Calculated properties

[MACE-MPA-0 (machine-learned potential)] monoclinic AuGaTe2 (space group C2/m): lowest zone-center optical phonon frequency (negative if imaginary) = 18.45 1/cm
[MACE-MPA-0 (machine-learned potential)] rhombohedral LuYAu6 (space group R-3m): lowest zone-center optical phonon frequency (negative if imaginary) = 27.85 1/cm
[MACE-MPA-0 (machine-learned potential)] TaNbMo (space group P3m1): lowest zone-center optical phonon frequency (negative if imaginary) = 141.8 1/cm
[DFT (PBEsol)] tetragonal ordered Hf0.5Zr0.5C (space group P4/mmm), uniaxial [001] strain of -3.6%: lowest zone-center optical phonon frequency (negative if imaginary) = 198.6 1/cm
[DFT (PBE)] SiC (space group P63/mmc), -1% uniaxial strain along [11-20]: lowest zone-center optical phonon frequency (negative if imaginary) = 157.0 1/cm
[SevenNet-0 (machine-learned potential)] monoclinic MnFe2Co (space group C2/m) (remark: doubtful: it relaxed to a cell whose proportions differ from the given one's by over 8%): lowest zone-center optical phonon frequency (negative if imaginary) = -74.82 1/cm
[DFT (PBEsol)] rutile SnO2 (space group P42/mnm), shear strain of +3.6% between the [001] and [100] directions: lowest zone-center optical phonon frequency (negative if imaginary) = 102.0 1/cm
[PET-OMAD-S (machine-learned potential)] cubic LiPtInGa (space group F-43m): lowest zone-center optical phonon frequency (negative if imaginary) = 118.6 1/cm
[PET-MAD-S 1.6 (machine-learned potential)] monoclinic ordered CdS0.25Se0.5Te0.25 (space group Pm): lowest zone-center optical phonon frequency (negative if imaginary) = 26.19 1/cm
[DFT (PBEsol)] rock-salt InN, +1.5% [001] uniaxial strain, lateral dimensions fixed: lowest zone-center optical phonon frequency (negative if imaginary) = 220.3 1/cm
[DFT (PBE)] hexagonal La2O3 (space group P6/mmm), P-62m starting geometry: lowest zone-center optical phonon frequency (negative if imaginary) = 61.82 1/cm, direction-averaged optical dielectric constant = 3.675 [experimental value: La2O3 (P-3m1): electronic permittivity 4 (refractive index squared)]
[rigid-ion Morse (force field)] orthorhombic TiSiO4 (space group Cmmm), +2% biaxial strain parallel to (001): lowest zone-center optical phonon frequency (negative if imaginary) = 115.5 1/cm
[MACE-MPA-0 (machine-learned potential)] tetragonal Y3InN4 (space group I4/mmm): lowest zone-center optical phonon frequency (negative if imaginary) = 108.6 1/cm
[GFN1-xTB (tight binding)] orthorhombic ordered W0.5Mo0.5Se2 (space group Pmmn), uniaxial [001] strain of -1.5%: lowest zone-center optical phonon frequency (negative if imaginary) = 21.02 1/cm
[SevenNet-l3i5 (machine-learned potential)] trigonal PbHgTe2 (space group P3m1): lowest zone-center optical phonon frequency (negative if imaginary) = 12.96 1/cm
[PBE+D3(BJ)] hexagonal PtSSe (space group P-6m2): lowest zone-center optical phonon frequency (negative if imaginary) = -208.0 1/cm